## CaBi2S2F4 (I4/mmm), (110) surface
DFT-r2SCAN results
γ$_{surf}$: 0.60 J/m2

## TbCoGe (Pnma), (201)-oriented surface
DFT-r2SCAN results
γ$_{surf}$: 1.46 J/m2

## Nb$_6$GeSb (Pm$\bar{3}$), (100)-oriented surface
DFT-r2SCAN results
γ$_{surf}$: 2.09 J/m2

## Sc17SnB36 (R-3m), (01-12) surface
DFT-r2SCAN results
γ$_{surf}$: 2.30 J/m2

## NiGe2 (Cmce), (110) surface, no spin
RPBE results
γ$_{surf}$: 0.61 J/m2

## KIn$_2$Bi$_3$ (P$\bar{4}$2$_1$m), (101)-oriented surface
r2SCAN+rVV10 results
γ$_{surf}$: 0.44 J/m2

## FeCd$_3$In$_8$Sn$_4$As$_{16}$ (I$\bar{4}$m2), (114)-oriented surface
r2SCAN+rVV10 results
γ$_{surf}$: 0.72 J/m2

## Ba$_3$Bi$_2$O$_6$ (I4/mmm), (101)-oriented surface
DFT-r2SCAN results
γ$_{surf}$: 0.26 J/m2

## zinc orthostannate (P4$_3$22), (100)-oriented surface
DFT-r2SCAN results
γ$_{surf}$: 1.18 J/m2

## Ti$_2$AuAl (P4/mmm), (001)-oriented surface
DFT-r2SCAN results
γ$_{surf}$: 2.18 J/m2

## ScZr$_2$Ga$_2$ (P4/mbm), (110)-oriented surface
DFT-r2SCAN results
γ$_{surf}$: 1.89 J/m2

## SiAs2Se4 (R-3m), (10-17) surface
r2SCAN+rVV10 results
γ$_{surf}$: 0.26 J/m2

## PdBi (P6$_3$/mmc), (20$\bar{2}$1)-oriented surface
DFT-r2SCAN results
γ$_{surf}$: 0.69 J/m2

## Ta4ZnB (P4/mcc), (210) facet
DFT-PBEsol results
γ$_{surf}$: 2.99 J/m2

## CaMg$_2$As$_2$ (P$\bar{3}$m1), (20$\bar{2}$1)-oriented surface
DFT-r2SCAN results
γ$_{surf}$: 0.80 J/m2

## Mg$_{12}$Cd$_4$Te$_{15}$S (R3m), (11$\bar{2}$3)-oriented surface
DFT-r2SCAN results
γ$_{surf}$: 0.52 J/m2